{"compound": "cubic molybdenum", "space_group": "No. 229", "system": "Ge randomly substituted for Mo, 6.0 per 100 lattice sites, atoms at rest, averaged over directions", "method": "PBEsol + Kubo-Greenwood", "residual electrical resistivity [μΩ cm]": 44.3, "concentration-normalised residual resistivity of the defects [μΩ cm per % of sites]": 7.4}